Boltzmann equation in r2SCAN+rVV10 run on ordered InSb₀.₇₅As₀.₂₅ in I4̄2m (remark: without scattering by electrons) finished: lattice thermal conductivity anisotropy ratio κ_max/κ_min at room temperature (BTE, r2SCAN) = 1.10, smallest principal value of the lattice thermal conductivity tensor at room temperature from the Boltzmann transport equation with r²SCAN = 10.44 W/(m·K), r²SCAN+rVV10 κ_l,avg at room temperature = 11.1 W/(m·K)
Boltzmann equation in r2SCAN run on ZrCu₄Te₄ in I4̄2m finished: lattice thermal conductivity anisotropy ratio κ_max/κ_min at room temperature (BTE, r2SCAN) = 1.30, smallest principal value of the lattice thermal conductivity tensor at room temperature from the Boltzmann transport equation with r²SCAN = 2.43 W/(m·K), mean fractional phonon linewidth ⟨Γ/ω⟩ at room temperature from r²SCAN = 2.6 %, average lattice thermal conductivity at room temperature from the Boltzmann transport equation with r2SCAN = 2.91 W/(m·K)